Simulation summary

GdAgS2 in I41md | PET-OMat-S (machine-learned potential) (remark: without LO-TO splitting) | highest phonon wavenumber at q = 0 (without LO–TO splitting): 281 cm⁻¹
ZnSn3O4 in P4mm | rev-vdW-DF2 | volume per atom: 17.7 Å3/atom
O$_7$Sc$_2$V$_2$ in #12, spins ferromagnetic | SOGGA | volume per atom: 12.6 Å3/atom
La$_3$S$_4$ in #65 | DFT (PBEsol) | E$_{form}$: -2.12 eV atom⁻¹ [experiment: La3S4 (I-43d): formation enthalpy -401 kcal/mol, or -2.48 eV/atom (298 K)]
GaYB6N8 in Pmm2, at 1 GPa | DFT (LDA) | D(E) averaged from about 0.4 eV below to about 0.4 eV above E$_F$: 0.113 states/eV per atom
HgLi$_2$Se$_4$Si in #121 | WC | calculated electronic band gap: 1.36 eV
Ag$_2$Al$_2$STe$_3$ in #1, P1 order with 42% unlike pairs | AM05 | directionally averaged hole effective mass (harmonic mean): 0.336 m0
NaPoRb in #129 | mBEEF | E$_{form}$: -0.96 eV atom⁻¹
Pb$_4$Se$_3$Te in #47 | DFT (PBEsol) | relative energy vs. Imm2 ordering: -4.403 meV atom⁻¹
Cr$_3$S$_8$Sn$_2$ in #12 | MACE-MPA-0 (machine-learned potential) | compression modulus: 55 GPa
HfKO$_6$TiY in #216 | hybrid DFT (HSE06) | electron effective mass m*: 0.51 m0
Y5PAs4 in Immm, +2.4% biaxial strain in the (001) plane | DFT (PBEsol) | volume per atom: 24.1 Å3/atom
Ba3MnSb2O6 in P-3m1, at 6 GPa | DFT (r2SCAN) | volume per atom: 16.3 Å3/atom
Al$_4$Ni$_3$Ru in #123 | DFT (PBEsol) | elastic stiffness coefficient c$_{33}$: 263.7 GPa | elastic stiffness coefficient c$_{44}$: 129.4 GPa | Poisson's ratio (Hill): 0.277 | longitudinal acoustic velocity (polycrystalline average): 6.896 km s⁻¹ | polycrystalline transverse sound velocity: 3.830 km s⁻¹ | Debye temperature from elastic wave velocities: 553.0 K
InSb in #53, +3% uniaxial strain along [001] | DFT (r2SCAN) | first-shell Sb bond distance (max.): 3.254 Å | avg. transverse strain ε$_T$: -0.825 %
Cl$_{12}$NiTa$_2$ in #2 | DFT (r2SCAN) (remark: doubtful: it includes the strain energy of another functional's geometry) | E$_{form}$: -1.44 eV atom⁻¹
AlB$_4$Sb$_5$ in #44 | hybrid DFT (HSE06) | calculated smallest direct gap: 0.689 eV
Pt$_6$Ta$_7$ in #166 | EAM (force field) | elastic stiffness coefficient c$_{44}$: 31.71 GPa | Poisson's ratio (Hill): 0.391 | longitudinal acoustic velocity (polycrystalline average): 3.621 km s⁻¹ | polycrystalline transverse sound velocity: 1.535 km s⁻¹ | Debye temperature from elastic wave velocities: 199.6 K
fcc Ar | rVV10 (remark: doubtful) | directionally averaged hole effective mass (harmonic mean): 2.210 m0
MgPb4Se4Te in I4mm | hybrid DFT (HSE06) (remark: doubtful: it includes the strain energy of another functional's geometry) | E$_{form}$: -0.67 eV atom⁻¹
hexagonal CePd2Zn3 in P6/mmm | DFT (r2SCAN) (remark: doubtful) | volume per atom: 17.6 Å3/atom
Cl$_6$CuLi$_3$ in #146 | DFT (PBEsol) | volume per atom: 18.4 Å3/atom
ZrV2C2 in Immm | PBEsol+DMFT | maximum long-time d-shell magnetic moment in the paramagnetic phase: 0.092 Bohr magnetons | largest instantaneous d-shell magnetic moment: 1.748 Bohr magnetons | mass enhancement m*/m: 1.157
CdPd$_2$ in #12 | hybrid DFT (HSE06) | compression modulus: 130 GPa
RaBi2O6 in P-31m | TASK | calculated smallest direct gap: 2.411 eV
Ca$_2$Hf$_2$O$_3$S$_3$ in #42 | DFT (r2SCAN) | volume per atom: 17.7 Å3/atom
Cd$_2$Se$_2$TeZn in #156 | DFT (PBEsol) | elastic stiffness coefficient c$_{13}$: 34.78 GPa | elastic stiffness coefficient c$_{33}$: 87.56 GPa | elastic stiffness coefficient c$_{44}$: 15.31 GPa | median ħω of optical transitions: 4.346 eV | Poisson's ratio (Hill): 0.344 | longitudinal acoustic velocity (polycrystalline average): 3.659 km s⁻¹
CIn$_2$Sc$_2$ in #166 | r²SCAN+SOC | volume per atom: 20.2 Å3/atom
CoGe$_2$HfY in #119 | MACE-MPA-0 (machine-learned potential) | elastic stiffness coefficient c$_{44}$: 50.78 GPa | Poisson's ratio (Hill): 0.298 | longitudinal acoustic velocity (polycrystalline average): 4.495 km s⁻¹ | polycrystalline transverse sound velocity: 2.413 km s⁻¹ | Debye temperature from elastic wave velocities: 302.6 K
As$_5$Ce in #11, at 3 GPa | DFT (PBEsol) | total magnetic moment per atom: 0.05 Bohr magnetons per atom
Ga$_2$La$_3$Rh$_2$Zn in #44 | DFT (PBEsol) | volume per atom: 22.2 Å3/atom
InY$_4$Zn$_3$ in #166, +2% biaxial strain in the (11-20) plane | SevenNet-l3i5 (machine-learned potential) | strain energy per atom: 5.229 meV atom⁻¹ | mean in-plane stress σ$_∥$ (positive = tensile): 1.689 GPa